DFT results

thallium(I) metaphosphate (TlPO3) (P-31c) by r²SCAN+rVV10 -> ρ 6.50 g/cm³, decomposition energy (negative if stable) 202 meV per atom, E_coh per atom 4.70 eV atom⁻¹
C2F2O6Pb3 (C2) by r²SCAN+rVV10 -> exfoliation energy normalised by in-plane area 30.3 meV/Å²
LaCuZnP2 (P21/m) by DFT (PBE) -> formation energy -0.81 eV atom⁻¹
EuGa (Pm-3m) by DFT (PBE) -> maximum magnetic moment on an individual atom 6.77 μ_B, Js 0.00 T, magnitude of the spin polarisation P at the Fermi energy 0.0 %, FM stabilisation energy against the most favourable competing order -12 meV per magnetic atom